Calculated properties

According to vdW-DF2, Et2Zn on a clean Pt(111) surface (coverage 0.94 per nm², reacted: split into ZnC2H5 (on Pt) and C2H5 (on Pt), 1 Zn-C bond opened) has a length of the shortest adsorbate-to-surface C-Pt bond of 2.13 angstrom.